DFT results

According to mBEEF, Mo2FeB2 (P4/mbm, no. 127) has a reflectivity at 589 nm of 57.24 %, a refractive index n (λ = 589 nm) of 3.523, a k (589 nm) of 3.536, a refractive index n (λ = 193 nm) of 1.890 and a k (193 nm) of 2.619.
According to r2SCAN, HfV2WO10 (P4, no. 75) (under an applied pressure of 10 GPa) (remark: doubtful: two programs disagree under PBEsol) has a reflectivity at 589 nm of 21.43 % and a k (193 nm) of 1.101.
According to r2SCAN, InB2 (P6/mmm, no. 191) has a reflectivity at 589 nm of 95.23 %, a k (589 nm) of 5.590, a refractive index n (λ = 193 nm) of 2.203 and a k (193 nm) of 1.457.
According to PBEsol, TiAu3 (Pmmn) has a reflectivity at 589 nm of 45.88 %.
At the SG4 level, TiMn4Al (F-43m, no. 216) (-4.5% (111) biaxial strain) shows a reflectivity at 589 nm of 69.00 %, a refractive index n (λ = 589 nm) of 3.559, a k (589 nm) of 5.014, a refractive index n (λ = 193 nm) of 0.856 and a k (193 nm) of 2.521.
According to MVS, Sc3As2Se (P-3m1) (+1.5% uniaxial strain along [11-20]) has a reflectivity at 589 nm of 29.74 %, a refractive index n (λ = 589 nm) of 3.008, a k (589 nm) of 1.030, a refractive index n (λ = 193 nm) of 1.766 and a k (193 nm) of 1.567.
At the r2SCAN level, Co5PtAl6 (Cmmm, no. 65) shows a reflectivity at 589 nm of 41.80 %, a refractive index n (λ = 589 nm) of 2.753, a k (589 nm) of 2.199, a refractive index n (λ = 193 nm) of 2.383 and a k (193 nm) of 2.034.
According to mBEEF, YPtPO (P4/nmm, no. 129) (in the unit cell of LaPtPO) has a reflectivity at 589 nm of 16.66 %, a refractive index n (λ = 589 nm) of 2.362, a k (589 nm) of 0.181, a refractive index n (λ = 193 nm) of 2.282 and a k (193 nm) of 1.223.
At the PBEsol level, CuAu-ordered CuInS2 (+1% axial strain along [110] at fixed cross-section) shows a reflectivity at 589 nm of 26.01 %, a refractive index n (λ = 589 nm) of 2.818, a k (589 nm) of 0.810, a refractive index n (λ = 193 nm) of 1.839 and a k (193 nm) of 1.734. Measurements on unstrained CuInS2 (chalcopyrite, I-42d) find a refractive index of 2.6.
According to SCAN, Pb3SnSe3Te (Amm2) has a reflectivity at 589 nm of 60.17 %, a refractive index n (λ = 589 nm) of 5.807, a k (589 nm) of 3.461, a refractive index n (λ = 193 nm) of 0.802 and a k (193 nm) of 1.318.
At the HSE06+BSE level, LaAlSiO5 (C2/c) shows a reflectivity at 589 nm of 9.495 % and a refractive index n (λ = 589 nm) of 1.891.
At the PBEsol level, ZrRuSi (P-62m, no. 189) (+4.5% axial strain along [11-20] at fixed cross-section) (remark: doubtful: the k-mesh, or the interpolation on it, may be too coarse) shows a reflectivity at 589 nm of 54.68 %, a refractive index n (λ = 589 nm) of 4.098 and a k (589 nm) of 3.191.
At the HSE06 level, Bi2SeO6 (Cmce, no. 64) (in the unit cell of Bi2TeO6) shows a reflectivity at 589 nm of 20.87 %, a refractive index n (λ = 589 nm) of 2.682, a k (589 nm) of 0.007, a refractive index n (λ = 193 nm) of 2.842 and a k (193 nm) of 1.020.
According to r2SCAN, Zr2InGe (P4/mmm, no. 123) (in the unit cell of Ti2InGe) has a reflectivity at 589 nm of 63.19 %, a refractive index n (λ = 589 nm) of 2.966, a k (589 nm) of 4.062, a refractive index n (λ = 193 nm) of 1.898 and a k (193 nm) of 2.700.
According to PBEsol, LiTiPtGa (P4/nmm, no. 129) has a reflectivity at 589 nm of 55.34 %, a refractive index n (λ = 589 nm) of 3.487, a k (589 nm) of 3.332, a refractive index n (λ = 193 nm) of 1.334 and a k (193 nm) of 2.274.
At the PBEsol level, Cu10AlSn (P-62m, no. 189) shows a reflectivity at 589 nm of 72.42 %, a k (589 nm) of 3.589, a refractive index n (λ = 193 nm) of 1.203 and a k (193 nm) of 1.875.
According to PBEsol, ordered Cd0.8Zn0.2O (R3m, no. 160) has a reflectivity at 589 nm of 15.28 %, a refractive index n (λ = 589 nm) of 2.050, a k (589 nm) of 0.614, a refractive index n (λ = 193 nm) of 1.877 and a k (193 nm) of 0.685.
According to PBEsol, Ir3Pb7 (Im-3m, no. 229) (in the unit cell of Ir3Sn7) has a reflectivity at 589 nm of 54.46 %, a refractive index n (λ = 589 nm) of 4.522, a k (589 nm) of 3.038, a refractive index n (λ = 193 nm) of 1.160 and a k (193 nm) of 2.646.
According to r2SCAN, LaNi2SiN (Cmcm, no. 63) has a reflectivity at 589 nm of 52.31 %, a refractive index n (λ = 589 nm) of 2.328, a k (589 nm) of 2.907, a refractive index n (λ = 193 nm) of 1.837 and a k (193 nm) of 1.437.
According to PBEsol, AuAlO2 (R3m, no. 160) has a reflectivity at 589 nm of 19.21 %, a refractive index n (λ = 589 nm) of 2.170, a k (589 nm) of 0.834, a refractive index n (λ = 193 nm) of 1.857 and a k (193 nm) of 0.971.
According to PBEsol, Al5NAs2Sb2 (Cm, no. 8) (under an applied pressure of 0.5 GPa) has a reflectivity at 589 nm of 33.11 %, a refractive index n (λ = 589 nm) of 3.664, a k (589 nm) of 0.399, a refractive index n (λ = 193 nm) of 1.145 and a k (193 nm) of 2.428.
At the r2SCAN level, Y4P3Bi (Pm-3m, no. 221) (under an applied pressure of 2 GPa) shows a reflectivity at 589 nm of 36.17 %, a refractive index n (λ = 589 nm) of 3.235, a k (589 nm) of 1.529, a refractive index n (λ = 193 nm) of 1.698 and a k (193 nm) of 2.083.
At the PBEsol level, NbRh2Zn (I4/mmm, no. 139) (+1.8% [001]/[110] shear strain) shows a reflectivity at 589 nm of 56.65 %, a refractive index n (λ = 589 nm) of 4.819, a k (589 nm) of 3.256, a refractive index n (λ = 193 nm) of 1.017 and a k (193 nm) of 2.401.
According to LAK, D019 Ti3In (P63/mmc, no. 194) has a reflectivity at 589 nm of 51.40 %, a refractive index n (λ = 589 nm) of 2.943, a k (589 nm) of 2.946, a refractive index n (λ = 193 nm) of 1.865 and a k (193 nm) of 2.332.